DFT results

Formula & Symmetry & System & Functional & Remark & Result \\
\hline
a shorted capacitor of polar (Pca21) Hf0.5Zr0.5O2 (001) between W(110) electrodes & - & 8 cation planes thick, ordered alloy, bcc W strained to fit the film, abrupt single-domain model, polarization counted from cubic fluorite, with 1/2 F added for each outermost cation at its top interface, polarized toward the top interface & PBEsol on r2SCAN+rVV10 geometries & the same calculation in HSE06 missed its lab check & Schottky barrier for electrons Φ_Bn (P away from the contact) 1.45 eV; n-type SBH (polarization into the interface) 1.68 eV; hole injection barrier at the electrode from which the polarization points away 2.62 eV; Schottky barrier for holes Φ_Bp (P toward the contact) 2.39 eV \\
second transition state for cleavage of the Si–O bond in the SiO₂ cluster model Si(OH)F₂-OSiH₃ by H₂PO₄⁻ in water & - & 3 further explicit waters, etchant at 1 mol/L, associative path; at this point: Si-O breaks and H transfer & B3LYP-D4/C-PCM & - & length of the Si–O bond to the leaving group 1.901 Å; imaginary frequency (absolute value) 474 cm^-1 \\
loss of one Cl from SiCl₃OC(CH₃)(CHC(CH₃)(O))* to form SiCl₂OC(CH₃)(CHC(CH₃)(O))* and Cl* on Si-terminated CoSi₂(111) & - & - & r2SCAN+rVV10//rev-vdW-DF2 & the same calculation in rev-vdW-DF2 missed its lab check & apparent activation energy relative to the gas-phase reactant -0.40 eV \\
the gas-phase dissociation SH(NMe2) → SH + NMe2 & - & - & PBE0-D3(BJ)//ωB97X-D3(BJ) & not checked against measurements & bond dissociation energy D_0 2.44 eV \\
(0001) surface of β-Si₃N₄ with NH₂ and NH coverages of 6.0 and 6.0 nm⁻² & - & C atom (bonded to 3 H and C; one of 2 alike) of intact adsorbed AlMe2(OiPr), surface coverage 0.67 nm⁻² & r2SCAN on r2SCAN+rVV10 geometries & - & ground-state Bader charge of C 0.02 e; final-state Bader charge of C, including the core-hole charge -1.11 e; Bader electrons gained by the adsorbate upon core-hole creation (overestimates the charge transfer) 0.07 \\
Si0.5Ge0.5(100)-(2×1), with one H on each dimer atom & - & etch step (*Si)2(*SiH)Ge(OH) + H2O(g) → (*Si)(*SiH)Ge(OH)2 + *SiH (H2O breaking the Ge-Si back bond), at the Ge that starts bonded to O at 1.81, Si at 2.40, Si at 2.42 and Si at 2.46 Å, whose 2.42 Å bond breaks, 1.22 nm² cell & r2SCAN+rVV10 & one random arrangement of the alloy & Ge-O distance at the transition state (a bond that the reaction forms) 1.96 Å; Si-H distance at the transition state (a bond that the reaction forms) 1.88 Å; scissile O–H bond length in the transition structure 1.15 Å; scissile Ge–Si bond length in the transition structure 3.39 Å; lower bound on the imaginary frequency of the transition state 585 cm^-1 \\
beta-gallium(III) oxide & C2/m, monoclinic & Cu-for-Ga substitution, charge -1, spin 1/2, on the Ga site with 6 O at a mean 2.00 Å, about C1 symmetry, nucleus: Ga with 4 O at 1.82 to 1.88 Å, 3.32 Å from the atom with the most spin, mean of 2 alike & DD-PBE0 on HSE06 geometries & - & ⁶⁹Ga quadrupole coupling constant 16.8 MHz; ∫(ρ↑ − ρ↓) dV over the atom's Voronoi cell 0.003 electrons \\
MoO₂Cl₂ on Si(100)-(2×1) with each dimer atom capped by a single F & - & molecular adsorption, coverage 0.85 nm⁻² & r2SCAN+rVV10 & not checked against measurements; a bond of the surface opens & adsorbate binding energy E_b (more negative = stronger binding) -0.85 eV \\